First-principles data

Calculations on the reaction Ru(C6H6)(chd)* + O* → Ru(cyclo[CH2CHCHCHCHCH])(C6H6)* + OH* on Ru(0001) (chd: 1,3-cyclohexadiene) with harmonic transition-state theory on rev-vdW-DF2 (remark: this method missed its lab check on barriers) yield a log10 of the forward rate constant in s⁻¹ at 200 °C, per site at unit coverages of -7.7, a log10 of the forward rate constant in s⁻¹ at 300 °C, per site at unit coverages of -4.1, a log10 of the forward rate constant in s⁻¹ at 400 °C, per site at unit coverages of -1.5 and a log10 of the backward rate constant in site⁻¹ s⁻¹ at 300 °C and unit coverages of -20.3.
With harmonic transition-state theory on optB88-vdW//rev-vdW-DF2, we obtain for the reaction BBB* → B2* + B* on Al-terminated γ-TiAl(110) (remark: the same calculation in rev-vdW-DF2 missed its lab check on barriers; the saddle has no imaginary mode on a rigid slab; the surface itself rearranges) a log10 k_fwd (s⁻¹) at 200 °C of 0.2, a log10 k_fwd (s⁻¹) at 300 °C of 2.4, a log10 k_fwd (s⁻¹) at 400 °C of 4.0 and a log10 of the backward rate constant in site⁻¹ s⁻¹ at 300 °C and unit coverages of 9.3.
With harmonic transition-state theory on r²SCAN+rVV10//rev-vdW-DF2, we obtain for CH2CH* + O* -> C2H2* + OH* on Mo (111) (remark: the same calculation in rev-vdW-DF2 missed its lab check on barriers) a log10 of the forward rate constant in s⁻¹ at 200 °C, per site at unit coverages of 2.7, a log10 of the forward rate constant in s⁻¹ at 300 °C, per site at unit coverages of 4.5, a log10 of the forward rate constant in s⁻¹ at 400 °C, per site at unit coverages of 5.8 and a log10 of the backward rate constant in site⁻¹ s⁻¹ at 300 °C and unit coverages of 1.5.
Calculations on the formation of Mo(NH)Cl2* and OH* from Mo(NH)(OH)Cl2* on the Mo/N-terminated (001) facet of β-phase Mo2N with harmonic transition-state theory on rev-vdW-DF2 (remark: this method missed its lab check on barriers; the program warned about an electronic state) yield a log10 k_fwd (s⁻¹) at 200 °C of 1.0, a log10 k_fwd (s⁻¹) at 300 °C of 3.2, a log10 k_fwd (s⁻¹) at 400 °C of 4.7 and a log10 of the backward rate constant in site⁻¹ s⁻¹ at 300 °C and unit coverages of 9.1.
Calculations on the reaction CCHCHCO* → CHCHC* + CO* on Rh(111) with harmonic transition-state theory on rev-vdW-DF2 (remark: this method missed its lab check on barriers) yield a log10 k_fwd (s⁻¹) at 200 °C of 4.9, a log10 k_fwd (s⁻¹) at 300 °C of 6.5, a log10 k_fwd (s⁻¹) at 400 °C of 7.6 and a log10 of the backward rate constant in site⁻¹ s⁻¹ at 300 °C and unit coverages of 1.4.
Calculations on the reaction CH3N* → CH3* + N* on Si-terminated C49-TiSi2(021) (axes a < c < b) with harmonic transition-state theory on rev-vdW-DF2 (remark: this method missed its lab check on barriers) yield a log10 k_fwd (s⁻¹) at 200 °C of -4.5, a log10 k_fwd (s⁻¹) at 300 °C of -1.1, a log10 k_fwd (s⁻¹) at 400 °C of 1.2 and a log10 of the backward rate constant in site⁻¹ s⁻¹ at 300 °C and unit coverages of -8.5.
Calculations on the reaction C2H4* → 2 CH2* on Si-terminated ZrSi2(021) (axes c < a < b) with harmonic transition-state theory on optB88-vdW//rev-vdW-DF2 (remark: the same calculation in rev-vdW-DF2 missed its lab check on barriers) yield a log10 k_fwd (s⁻¹) at 200 °C of 6.1, a log10 k_fwd (s⁻¹) at 300 °C of 7.3, a log10 k_fwd (s⁻¹) at 400 °C of 8.2, a log10 of the backward rate constant in site⁻¹ s⁻¹ at 300 °C and unit coverages of 4.5 and a log10 of the reactive sticking coefficient at 300 °C of -0.2.
With harmonic transition-state theory on rev-vdW-DF2, we obtain for the reaction Si2H6* → SiH3SiH2* + H* on Si-terminated tetragonal MoSi2(112) precovered with 16.9 Si per nm² (1.24 nm² cell) (remark: this method missed its lab check on clean surfaces' barriers; the surface itself rearranges; the layer rearranges into a lower form than its reference; the layer has a lower arrangement that the search missed; counts from the reactant's rearranged layer) a log10 k_fwd (s⁻¹) at 200 °C of 9.2, a log10 k_fwd (s⁻¹) at 300 °C of 9.7, a log10 k_fwd (s⁻¹) at 400 °C of 10.1 and a log10 of the backward rate constant in site⁻¹ s⁻¹ at 300 °C and unit coverages of -0.9.
Calculations on cyclo[C(CHCH3)CHCHCHCH]* → cyclo[C(CHCH2)CHCHCHCH]* + H* on Ru/Si-terminated CsCl-type RuSi(110) with harmonic transition-state theory on optB88-vdW//rev-vdW-DF2 (remark: the same calculation in rev-vdW-DF2 missed its lab check on barriers) yield a log10 k_fwd (s⁻¹) at 200 °C of 4.2, a log10 k_fwd (s⁻¹) at 300 °C of 5.7, a log10 k_fwd (s⁻¹) at 400 °C of 6.7, a log10 of the backward rate constant in site⁻¹ s⁻¹ at 300 °C and unit coverages of 6.6 and a log10 of the reactive sticking coefficient at 300 °C of -0.1.
Calculations on the formation of Ta(CH3OH)(CH3O)N* from Ta(CH3O)2(NH)* on the N-terminated (10-11) facet of ε-phase TaN with harmonic transition-state theory on RPBE//rev-vdW-DF2 yield a log10 k_fwd (s⁻¹) at 200 °C of -6.6, a log10 k_fwd (s⁻¹) at 300 °C of -3.2, a log10 k_fwd (s⁻¹) at 400 °C of -0.9 and a base-10 logarithm of the reverse reaction rate constant in s⁻¹ at 300 °C of 10.2.
With harmonic transition-state theory on r²SCAN+rVV10//rev-vdW-DF2, we obtain for the reaction Ti(N(CH3)2)2(NH2)(Cp)* → Ti(N(CH3)2)2Cp(NH)* + H* on N/Ti-terminated TiN(100) (remark: the same calculation in rev-vdW-DF2 missed its lab check on barriers) a log10 k_fwd (s⁻¹) at 200 °C of 1.9, a log10 k_fwd (s⁻¹) at 300 °C of 3.8, a log10 k_fwd (s⁻¹) at 400 °C of 5.2 and a log10 of the backward rate constant in site⁻¹ s⁻¹ at 300 °C and unit coverages of 4.5.
Calculations on the RhSi(011) surface process RhF6* + SiH3* → RhF5* + SiH3F* (terminating layer Si, MnP-type crystal, axis order b < a < c) with harmonic transition-state theory on RPBE//rev-vdW-DF2 (remark: only an estimate, as no saddle converged) yield a log10 of the forward rate constant in s⁻¹ at 200 °C, per site at unit coverages of 7.1, a log10 of the forward rate constant in s⁻¹ at 300 °C, per site at unit coverages of 8.0, a log10 of the forward rate constant in s⁻¹ at 400 °C, per site at unit coverages of 8.7 and a log10 of the backward rate constant in site⁻¹ s⁻¹ at 300 °C and unit coverages of -4.7.
With harmonic transition-state theory on RPBE//rev-vdW-DF2, we obtain for the reaction of adsorbed MoCl5 with adsorbed Si to form adsorbed MoCl4 and adsorbed SiCl on the Si-terminated (110) facet of Mo3Si (remark: a lower path, on which other bonds change too, may exist) a log10 of the forward rate constant in s⁻¹ at 200 °C, per site at unit coverages of 6.0, a log10 of the forward rate constant in s⁻¹ at 300 °C, per site at unit coverages of 7.2, a log10 of the forward rate constant in s⁻¹ at 400 °C, per site at unit coverages of 8.0 and a log10 of the backward rate constant in site⁻¹ s⁻¹ at 300 °C and unit coverages of 3.2.
With harmonic transition-state theory on r²SCAN+rVV10//rev-vdW-DF2, we obtain for IrF6(a) → IrF5(a) + F(a) on IrAl(110)-Al/Ir (remark: the same calculation in rev-vdW-DF2 missed its lab check on barriers; the surface itself rearranges; it probably has a faster way to split) a log10 k_fwd (s⁻¹) at 200 °C of 12.3, a log10 k_fwd (s⁻¹) at 300 °C of 12.4, a log10 k_fwd (s⁻¹) at 400 °C of 12.5, a log10 of the backward rate constant in site⁻¹ s⁻¹ at 300 °C and unit coverages of -4.7 and a log10 of the reactive sticking coefficient at 300 °C of 0.0.
With harmonic transition-state theory on RPBE//rev-vdW-DF2, we obtain for the reaction Ir(C2H4)2(Cp)* → Ir(cyclo[CCHCHCHCH])(C2H4)2* + H* on Ir(211) precovered with 5.5 H per nm² (1.82 nm² surface supercell) (remark: may be too fast, as any rise to the separated fragments isn't counted; the reactant is unbound in this method, so this means little) a log10 k_fwd (s⁻¹) at 200 °C of 4.5, a log10 k_fwd (s⁻¹) at 300 °C of 6.1 and a log10 k_fwd (s⁻¹) at 400 °C of 7.3.
Calculations on *CNC(CH3)(O)NC → *CNC(CH3)NC + *O over Ni(111) with harmonic transition-state theory on RPBE//rev-vdW-DF2 yield a log10 k_fwd (s⁻¹) at 200 °C of 8.5, a log10 k_fwd (s⁻¹) at 300 °C of 9.2, a log10 k_fwd (s⁻¹) at 400 °C of 9.7 and a log10 of the backward rate constant in site⁻¹ s⁻¹ at 300 °C and unit coverages of -4.0.
With harmonic transition-state theory on rev-vdW-DF2, we obtain for the dissociation of Al(CH3CH(CH2)CH3)3Cl* into Al(CH3CH(CH2)CH3)3* and Cl* on Al-terminated θ-CuAl2(001) (remark: this method missed its lab check on barriers; no saddle was found on the path) a log10 k_fwd (s⁻¹) at 200 °C of 8.5, a log10 k_fwd (s⁻¹) at 300 °C of 9.6, a log10 k_fwd (s⁻¹) at 400 °C of 10.3 and a log10 of the backward rate constant in site⁻¹ s⁻¹ at 300 °C and unit coverages of 9.6.
Calculations on the reaction Al(CH3CH(CH2)CH3)(CH3CH(CH3)O)* → Al(CH3CH(CH3)O)* + CH3CH(CH2)CH3* on Al-terminated Al3Ti(110) with harmonic transition-state theory on optB88-vdW//rev-vdW-DF2 (remark: the same calculation in rev-vdW-DF2 missed its lab check on barriers) yield a log10 k_fwd (s⁻¹) at 200 °C of 2.3, a log10 k_fwd (s⁻¹) at 300 °C of 4.2, a log10 k_fwd (s⁻¹) at 400 °C of 5.5 and a log10 of the backward rate constant in site⁻¹ s⁻¹ at 300 °C and unit coverages of 11.8.
With harmonic transition-state theory on RPBE//rev-vdW-DF2, we obtain for the reaction CH3C* + O* → CH2C* + OH* on Cu(111) a log10 of the forward rate constant in s⁻¹ at 200 °C, per site at unit coverages of 3.9, a log10 of the forward rate constant in s⁻¹ at 300 °C, per site at unit coverages of 5.4, a log10 of the forward rate constant in s⁻¹ at 400 °C, per site at unit coverages of 6.5 and a log10 of the backward rate constant in site⁻¹ s⁻¹ at 300 °C and unit coverages of 3.6.
With harmonic transition-state theory on r²SCAN+rVV10//rev-vdW-DF2, we obtain for SiF2N(CH3)2(a) → SiFN(CH3)2(a) + F(a) on NiSi(111)-Ni/Si (remark: the same calculation in rev-vdW-DF2 missed its lab check on barriers; no saddle, as the path falls straight to the products) a log10 k_fwd (s⁻¹) at 200 °C of 4.5, a log10 k_fwd (s⁻¹) at 300 °C of 6.1 and a log10 k_fwd (s⁻¹) at 400 °C of 7.3.
Calculations on the reaction TiBr4* + SiH3* → TiBr3* + SiH3Br* on Si-terminated TiSi(210) (axes b < c < a) with harmonic transition-state theory on rev-vdW-DF2 (remark: this method missed its lab check on barriers; a lower minimum lies just before the saddle) yield a log10 of the forward rate constant in s⁻¹ at 200 °C, per site at unit coverages of 4.7, a log10 of the forward rate constant in s⁻¹ at 300 °C, per site at unit coverages of 6.2 and a log10 of the forward rate constant in s⁻¹ at 400 °C, per site at unit coverages of 7.2.
With harmonic transition-state theory on r²SCAN+rVV10//rev-vdW-DF2, we obtain for I atom transfer from adsorbed SiCl3I to the Si-terminated CoSi2(111) surface, leaving SiCl3* (remark: the same calculation in rev-vdW-DF2 missed its lab check on barriers) a log10 k_fwd (s⁻¹) at 200 °C of 7.7, a log10 k_fwd (s⁻¹) at 300 °C of 8.6, a log10 k_fwd (s⁻¹) at 400 °C of 9.2, a log10 of the backward rate constant in site⁻¹ s⁻¹ at 300 °C and unit coverages of -5.3 and a log10 of the reactive sticking coefficient at 300 °C of -4.2.
With harmonic transition-state theory on r²SCAN+rVV10//rev-vdW-DF2, we obtain for COH(ads) → CO(ads) + H(ads) on Si-terminated IrSi(011) (axes b < a < c) (remark: the same calculation in rev-vdW-DF2 missed its lab check on barriers) a log10 k_fwd (s⁻¹) at 200 °C of 9.0, a log10 k_fwd (s⁻¹) at 300 °C of 9.7, a log10 k_fwd (s⁻¹) at 400 °C of 10.2 and a log10 of the backward rate constant in site⁻¹ s⁻¹ at 300 °C and unit coverages of -2.0.
Calculations on the reaction TaCl4* → TaCl3* + Cl* on Si-terminated TaSi2(10-12) with harmonic transition-state theory on rev-vdW-DF2 (remark: this method missed its lab check on barriers) yield a log10 k_fwd (s⁻¹) at 200 °C of 12.3, a log10 k_fwd (s⁻¹) at 300 °C of 12.3 and a log10 k_fwd (s⁻¹) at 400 °C of 12.3.
With harmonic transition-state theory on r²SCAN+rVV10//rev-vdW-DF2, we obtain for *CH3N(CH3)CHCHN(CH3)CH3 → *CH3N(CH3)CHCN(CH3)CH3 + *H over Co(0001) (remark: the same calculation in rev-vdW-DF2 missed its lab check on barriers) a log10 k_fwd (s⁻¹) at 200 °C of 9.0, a log10 k_fwd (s⁻¹) at 300 °C of 9.7, a log10 k_fwd (s⁻¹) at 400 °C of 10.3, a log10 of the backward rate constant in site⁻¹ s⁻¹ at 300 °C and unit coverages of 5.9 and a log10 of the reactive sticking coefficient at 300 °C of 0.0.
Calculations on the reaction C2* → 2 C* on Al/Sc-terminated Al3Sc(111) precovered with 13.8 Al per nm² (1.16 nm² cell) with harmonic transition-state theory on optB88-vdW//rev-vdW-DF2 (remark: the same calculation in rev-vdW-DF2 missed its lab check on clean surfaces' barriers) yield a log10 k_fwd (s⁻¹) at 200 °C of 9.9, a log10 k_fwd (s⁻¹) at 300 °C of 10.4, a log10 k_fwd (s⁻¹) at 400 °C of 10.9 and a log10 of the backward rate constant in site⁻¹ s⁻¹ at 300 °C and unit coverages of 0.8.
With harmonic transition-state theory on RPBE//rev-vdW-DF2, we obtain for the loss of a single Cl ligand (Al(acac)Cl2* → Al(acac)Cl* + Cl*) on NiAl(110) with mixed Al/Ni termination (acac: acetylacetonate) (remark: the reactant is unbound in this method, so this means little) a log10 k_fwd (s⁻¹) at 200 °C of 13.0, a log10 k_fwd (s⁻¹) at 300 °C of 13.0 and a log10 k_fwd (s⁻¹) at 400 °C of 12.9.
Calculations on the reaction N2H4* → NH2NH* + H* on W(110) with harmonic transition-state theory on optB88-vdW//rev-vdW-DF2 (remark: the same calculation in rev-vdW-DF2 missed its lab check on barriers) yield a log10 k_fwd (s⁻¹) at 200 °C of 8.4, a log10 k_fwd (s⁻¹) at 300 °C of 9.3, a log10 k_fwd (s⁻¹) at 400 °C of 9.9, a log10 of the backward rate constant in site⁻¹ s⁻¹ at 300 °C and unit coverages of -2.8 and a log10 of the reactive sticking coefficient at 300 °C of 0.0.
Calculations on the reaction SiClCH3* → SiCH3* + Cl* on Si-terminated NbSi2(10-12) with harmonic transition-state theory on r²SCAN+rVV10//rev-vdW-DF2 (remark: the same calculation in rev-vdW-DF2 missed its lab check on barriers; only an estimate, as no saddle converged) yield a log10 k_fwd (s⁻¹) at 200 °C of 9.7, a log10 k_fwd (s⁻¹) at 300 °C of 10.2, a log10 k_fwd (s⁻¹) at 400 °C of 10.6 and a log10 of the backward rate constant in site⁻¹ s⁻¹ at 300 °C and unit coverages of 2.6.
With harmonic transition-state theory on rev-vdW-DF2, we obtain for the reaction Hf(N(CH3)2)2(NH)* → Hf(N(CH3)2)(NH)* + N(CH3)2* on Hf/N-terminated HfN(100) (remark: this method missed its lab check on barriers; the program warned about an electronic state) a log10 k_fwd (s⁻¹) at 200 °C of -1.6, a log10 k_fwd (s⁻¹) at 300 °C of 1.0, a log10 k_fwd (s⁻¹) at 400 °C of 2.8 and a log10 of the backward rate constant in site⁻¹ s⁻¹ at 300 °C and unit coverages of 3.2.
Calculations on the reaction Ru(dmbd)(CO)* → Ru(CO)* + dmbd* on Al-terminated RuAl(100) (dmbd: 2,3-dimethylbutadiene) with harmonic transition-state theory on rev-vdW-DF2 (remark: this method missed its lab check on barriers; a much lower path may exist; only an estimate, as no saddle converged) yield a log10 k_fwd (s⁻¹) at 200 °C of -3.0, a log10 k_fwd (s⁻¹) at 300 °C of -0.1, a log10 k_fwd (s⁻¹) at 400 °C of 1.9 and a log10 of the backward rate constant in site⁻¹ s⁻¹ at 300 °C and unit coverages of 6.5.
Calculations on CH3CNHCH2_ad → CH3CNCH2_ad + H_ad on δ-Ni2Si (100) (Ni-terminated, axes b < a < c) with harmonic transition-state theory on r²SCAN+rVV10//rev-vdW-DF2 (remark: the same calculation in rev-vdW-DF2 missed its lab check on barriers) yield a log10 k_fwd (s⁻¹) at 200 °C of 0.9, a log10 k_fwd (s⁻¹) at 300 °C of 3.0, a log10 k_fwd (s⁻¹) at 400 °C of 4.5 and a log10 of the backward rate constant in site⁻¹ s⁻¹ at 300 °C and unit coverages of 3.1.